DFT results

| Formula | Space group | Theory | K0 [GPa] |
|---|---|---|---|
| Sc2WCoOs4B2 | P2/m | r2SCAN | 263 |